Computed values

Calculations on the (110) surface of HfAgCuIn (space group F-43m) (13.8 Å film) with optB88-vdW (remark: doubtful: it includes the strain energy of another functional's geometry) yield a surface energy of 1.2 J/m². With DFT-PBEsol, we obtain for a (010) slab of Pd3Rb2S4 (space group Fddd, No. 70) (film 5.4 angstroms in thickness) a surface energy of 0.8 J/m². Calculations on a (11-20) slab of LuS2Tl (space group R-3m, No. 166) (film 7.7 angstroms in thickness) with DFT-HSE06 yield a surface energy of 0.6 J/m². Calculations on a (10-10) slab of Ge2Mn6P (space group P-62m, No. 189) (film 5.5 angstroms in thickness) with DFT-r2SCAN yield a surface energy of 1.7 J/m². With PET-OMat-S (machine-learned potential), we obtain for a (11-20) slab of MgPd4ScSn2 (space group R-3m, No. 166) (film 9.1 angstroms in thickness) a surface energy of 0.9 J/m². Calculations on the (010) surface of Y3Co2Sn3 (space group C2/m) (10.8 Å film) with AM05 (remark: doubtful: it includes the strain energy of another functional's geometry) yield a surface energy of 1.7 J/m². Calculations on a (100) slab of PRu2SiSr (space group I4mm, No. 107) (film 4.1 angstroms in thickness) with HSEsol (remark: doubtful: it includes the strain energy of another functional's geometry) yield a surface energy of 2.0 J/m². With r²SCAN+rVV10, we obtain for a (001) slab of Al6CoGa2 (space group Immm, No. 71) (film 18.7 angstroms in thickness) a surface energy of 1.2 J/m². Calculations on a (100) slab of TaW5 (space group C2/m, No. 12) (film 4.8 angstroms in thickness) with PET-MAD-S 1.6 (machine-learned potential) yield a surface energy of 4.4 J/m². Calculations on a (100) slab of Ge2Pd2Y (space group I4/mmm, No. 139) (film 8.4 angstroms in thickness) with optB88-vdW (remark: doubtful: it includes the strain energy of another functional's geometry) yield a surface energy of 1.4 J/m². Calculations on a (11-20) slab of HfTe (space group P-6m2, No. 187) (film 9.2 angstroms in thickness) with DFT (LDA) (remark: doubtful: it includes the strain energy of another functional's geometry) yield a surface energy of 1.3 J/m². Measurements on Pt (Fm-3m) find a mean surface energy of 2.28 J/m² (polycrystal). Calculations on a (311) slab of Pt (space group Fm-3m, No. 225) (film 3.5 angstroms in thickness) with MEAM (force field) yield a surface energy of 1.9 J/m². With r²SCAN+SOC, we obtain for a (100) slab of As4In5Sb (space group Imm2, No. 44) (film 6.6 angstroms in thickness) (remark: doubtful: it includes the strain energy of another functional's geometry) a surface energy of 0.6 J/m². Calculations on a (110) slab of CdCoMnSi (space group P4mm, No. 99) (film 5.8 angstroms in thickness) with DFT-PBEsol yield a surface energy of 1.7 J/m². With EAM (force field), we obtain for a (11-20) slab of AgAl3Cu3 (space group R3m, No. 160) (film 6.9 angstroms in thickness) a surface energy of 1.3 J/m². With HSEsol, we obtain for a (10-10) slab of La3Mg3PdPt2 (space group P-62m, No. 189) (film 6.6 angstroms in thickness) (remark: doubtful: it includes the strain energy of another functional's geometry) a surface energy of 1.1 J/m².